## Na3PtGa3O8 (R-3m)
hybrid DFT (HSE06) results
computed band-gap energy: 4.33 eV